First-principles data

We ran r²SCAN on the (112) surface plane of CaPdIn4 (space group Cmcm, orthorhombic) and found that its surface energy per unit area is 0.72 J/m^2.
When the (001) surface plane of CaYAlSiO6 (space group Pc, monoclinic) is calculated with r²SCAN, the surface energy per unit area is 1.56 J/m^2.
When the (-111) surface of NiAsO3 (space group P1) is calculated with r²SCAN (remark: may be polar), the surface energy per unit area is 0.76 J/m^2.
We ran r²SCAN on the (310) surface plane of La2Sc2O (space group P4/mmm, tetragonal) and found that its surface energy per unit area is 1.18 J/m^2.
When the (10-13) surface plane of CaGaSn (space group P6_3/mmc, hexagonal) is calculated with r2SCAN+rVV10, the surface energy per unit area is 0.93 J/m^2.
We ran r²SCAN on the (11-1) surface plane of Ca2LaRuO6 (space group Pc, monoclinic) (remark: may be polar) and found that its surface energy per unit area is 1.31 J/m^2.
We ran r²SCAN on the (103) surface of AgCuHgSiS4 (space group I-4) and found that its surface energy per unit area is 0.42 J/m^2.
When the (213) surface plane of Tl2SeBr4Cl2 (space group I4/mmm, tetragonal) is calculated with r²SCAN (remark: perhaps lowered by a distortion), the surface energy per unit area is 0.08 J/m^2.
We ran r2SCAN+rVV10 on the (010) surface plane of Na2SiS3 (space group Cmc2_1, orthorhombic) and found that its surface energy per unit area is 0.40 J/m^2.
When the (100) surface plane of Nb2Ru6B (space group Fm-3m, cubic) is calculated with r2SCAN+rVV10, the surface energy per unit area is 3.35 J/m^2.
When the (101) surface of Ruddlesden-Popper Sr3Mo2O7 (space group I4/mmm) is calculated with r²SCAN, the surface energy per unit area is 1.22 J/m^2.
When the (001) surface of RhPt3Bi8 (space group P2/m) is calculated with r2SCAN+rVV10, the surface energy per unit area is 0.94 J/m^2.
When the (20-1) surface of MnCr2Se4 (space group C2/m) is calculated with r²SCAN, the surface energy per unit area is 0.42 J/m^2.
We ran r2SCAN+rVV10 on the (110) surface plane of Ga4SnAs2Se (space group I-42m, tetragonal) and found that its surface energy per unit area is 0.72 J/m^2.
We ran r²SCAN on the (10-1) surface plane of double perovskite Sr2MnTeO6 (space group P2_1/c, monoclinic) (remark: perhaps lowered by a distortion) and found that its surface energy per unit area is 1.16 J/m^2.
When the (210) surface plane of LaZrSbO6 (space group Pna2_1, orthorhombic) is calculated with r²SCAN, the surface energy per unit area is 1.14 J/m^2.
We ran r²SCAN on the (301) surface plane of MgP2 (space group Pna2_1, orthorhombic) (remark: may be polar) and found that its surface energy per unit area is 0.74 J/m^2.
We ran r²SCAN on the (201) surface plane of Mg2Si2AsP3 (space group C2, monoclinic) and found that its surface energy per unit area is 0.95 J/m^2.
We ran PBEsol on the (20-21) surface of sudburyite (PdSb) (space group P63/mmc) and found that its surface energy per unit area is 0.87 J/m^2.
We ran r²SCAN on the (010) surface plane of SrPdIn4 (space group Cmcm, orthorhombic) and found that its surface energy per unit area is 0.76 J/m^2.
We ran PBEsol on the (20-21) surface of Zr2CAs (space group P63/mmc) and found that its surface energy per unit area is 1.79 J/m^2.
We ran r²SCAN on the (111) surface plane of Mn7Pd9 (space group I4/mmm, tetragonal) and found that its surface energy per unit area is 1.62 J/m^2.
We ran r2SCAN+rVV10 on the (311) surface plane of Laves phase KBi2 and found that its surface energy per unit area is 0.34 J/m^2.
We ran r²SCAN on the (01-18) surface plane of RhCu4 (space group R-3m, rhombohedral) and found that its surface energy per unit area is 1.77 J/m^2.
We ran r2SCAN+rVV10 on the (102) surface plane of PrNi2Bi2 (space group P4/nmm, tetragonal) (no spin) (remark: perhaps lowered by a distortion) and found that its surface energy per unit area is 0.97 J/m^2.
When the (103) surface of Ba2TeF2 (space group I4/mmm) is calculated with r2SCAN+rVV10, the surface energy per unit area is 0.53 J/m^2.
When the (310) surface plane of Mg2CdTeSe2 (space group Cmc2_1, orthorhombic) is calculated with r²SCAN, the surface energy per unit area is 0.38 J/m^2.
When the (001) surface of ScGe3Te6 (space group P-1) is calculated with r2SCAN+rVV10, the surface energy per unit area is 0.14 J/m^2.
When the (11-1) surface plane of monoclinic disilver carbonate is calculated with r²SCAN, the surface energy per unit area is 0.33 J/m^2.
When the (112) surface plane of tantalum monoarsenide (space group I4_1md, tetragonal) is calculated with r²SCAN, the surface energy per unit area is 2.01 J/m^2.
When the (010) surface of Pd2Se3 (space group Pbcn) is calculated with r2SCAN+rVV10, the surface energy per unit area is 0.75 J/m^2.
When the (130) surface plane of KCuThS3 (space group Cmcm, orthorhombic) is calculated with r²SCAN, the surface energy per unit area is 0.48 J/m^2.